Calculated properties

Ni8Fe (I4/mmm, tetragonal), (100) slab, outermost layer 3 Ni, subsurface FeNi2 by DFT (r2SCAN) -> m_loc of the uppermost Ni sites 0.95 μ_B, m_loc of the uppermost Fe sites 3.10 μ_B
LaY3O6 (C2), Mg on Y's site, site 4c at 0.24 0.28 0.74 by r²SCAN with HSE06 band edges -> ZPL energy for electron capture by the 0 charge state 4.07 eV, reorganisation energy λ for electron capture by a centre of charge 0 1.29 eV, average phonon energy ⟨ħω⟩ for electron trapping at a defect of charge 0 53 meV, lower bound on the HR factor for electron capture at charge 0 24.3, classical activation energy for non-radiative electron capture by a centre of charge 0 1.49 eV, luminescence band maximum for radiative capture of an electron by the defect with charge 0 2.78 eV
Al5C3N (P6_3mc, hexagonal), (11-20) slab, outermost layer Al5C3N, subsurface Al5C3N by DFT (r2SCAN) -> unoccupied surface-state depth (Ec − Ess) 0.19 eV, isotropic surface stress f (tensile positive) 0.6 N/m
HfZrSbP (P63mc), (10-11) surface, ending in Zr over P by DFT (r2SCAN) -> electron work function 3.14 eV
GaMoTaTi (P4mm, tetragonal), (100) slab, outermost layer half a plane of MoGa, subsurface TiTa by DFT (r2SCAN) -> surface energy per unit area 2.61 J/m²
W4O10(PO4) (P212121), (010) surface, ending in W2O4 (out of W3O9) over W3O9 and W2O10P2 by DFT (r2SCAN) -> electron work function 6.24 eV
GeS (P21/m), Ga on Ge's site by r²SCAN+rVV10 with HSE06 band edges (remark: The perfect crystal gains by a distortion that a defect or a carrier set off in another calculation, so it is probably unstable at 0 K, and these numbers are for the undistorted form) -> unpaired-spin count for q = 0 1, unpaired-spin count for q = -1 0.00
α-SrSiO3 (C2/c), interstitial Si by r²SCAN with HSE06 band edges (remark: further charges may be stable) -> unpaired-spin count for q = +4 0.00, unpaired-spin count for q = +2 0.00, unpaired-spin count for q = +1 1, unpaired-spin count for q = 0 0.00
La2O2Te (I4/mmm, tetragonal), missing O atom (v_O) by r²SCAN with HSE06 band edges (remark: further charges may be stable) -> ZPL energy for electron capture by the +2 charge state 1.84 eV, reorganisation energy λ for electron capture by a centre of charge +2 0.62 eV, average phonon energy ⟨ħω⟩ for electron trapping at a defect of charge +2 33 meV, lower bound on the HR factor for electron capture at charge +2 18.7, classical activation energy for non-radiative electron capture by a centre of charge +2 0.60 eV, luminescence band maximum for radiative capture of an electron by the defect with charge +2 1.22 eV
ScSi (Pnma, orthorhombic), (210) slab, outermost layer Si, subsurface Sc by DFT (r2SCAN) -> surface energy per unit area 1.28 J/m²
FeP3O11 (C2/c, monoclinic), (010) slab, outermost layer O (out of PO3), subsurface 2 O, 2 O (out of PO3), 2 P, half a plane of O, 2 O, PO (out of PO3), 2 O, 2 Fe, 2 O, 2 O, PO2 (out of PO3) and 2 P, from the bulk band edges by hybrid DFT (HSE06) -> electron affinity χ 7.02 eV
lanarkite-type MoPb2O5, (001) slab, outermost layer O, subsurface Mo by DFT (r2SCAN) -> outward relaxation of surface O atoms relative to the slab center -0.28 angstrom
Zn2CdMg2Te5 (I-4m2, tetragonal), substitutional In impurity at the Cd site (In_Cd), in the growth that favours it most by r²SCAN+rVV10 with HSE06 band edges -> defect formation energy ΔHD,q (q = +1, EF = EV) -0.97 eV, defect formation energy ΔHD,q (q = -1, EF = EV) 3.00 eV
trigonal YOF, H interstitial defect (H_i) by r²SCAN with HSE06 band edges -> (+/−) level relative to the valence band maximum 3.88 eV, (+/−) level's depth below the conduction band minimum 2.76 eV
D0a Cu3Ti, (010) slab, outermost layer TiCu, subsurface 2 Cu by DFT (r2SCAN) -> electron work function 3.39 eV
Ti2Mo2Ru (I4/mmm), (110) surface, ending in Ti2Mo2Ru over Ti2Mo2Ru by DFT (r2SCAN) -> surface energy per unit area 2.72 J/m²
cubic GaAs, As-on-Ga antisite neighboring a substitutional Be impurity at the Ga site (As_Ga–Be_Ga) by hybrid DFT (HSE06) (remark: shallow levels aren't counted) -> highest stable charge state q_max 1 e, lowest stable charge state q_min -1 e
ordered Hf0.25Zr0.75N (R-3m, rhombohedral) by DFT (r2SCAN) -> calculated bandgap 0.00 eV
SrSiN2 (P2_1/c, monoclinic), substitutional S impurity at the N site (S_N), site 4e at 0.29 0.09 0.92 by r²SCAN with HSE06 band edges (remark: further charges may be stable) -> unpaired-spin count for q = +1 0.00, unpaired-spin count for q = 0 1, unpaired-spin count for q = -3 0.00
Bi3PS3 (P2_1/m, monoclinic), (001) slab, outermost layer S, subsurface Bi2P by r²SCAN+rVV10 -> outward relaxation of surface S atoms relative to the slab center 0.01 angstrom
Ge3N4 (I-43d, cubic), (110) slab, outermost layer half a plane of Ge, subsurface Ge and N, from the bulk band edges by hybrid DFT (HSE06) -> valence band maximum below the vacuum level 6.78 eV
Y4GeTe4 (C2/m), Te vacancy, site 4i at 0.4 0 0.6 by r²SCAN+rVV10 with HSE06 band edges (remark: further charges may be stable) -> (2+/+) level relative to the valence band maximum 0.14 eV, (2+/+) level's depth below the conduction band minimum 0.03 eV, (+/0) level relative to the valence band maximum 0.17 eV, (+/0) level's depth below the conduction band minimum 0.01 eV
Ga2Au2Sr (P4/nmm, tetragonal), (001) slab, outermost layer half a plane of Sr, subsurface Ga and, on the other side, outermost layer half a plane of Sr, subsurface Au by DFT (r2SCAN) -> average surface energy 0.98 J/m², mean direction-averaged surface stress (tensile positive) -0.3 N/m
Ga5As3S3 (Pmm2, orthorhombic), As-on-S antisite (As_S), site 2h at 0.5 0.34 0.27, in the growth that favours it most by r²SCAN with HSE06 band edges (remark: further charges may be stable) -> defect formation energy ΔHD,q (q = 0, EF = EV) 0.91 eV, defect formation energy ΔHD,q (q = -1, EF = EV) 1.37 eV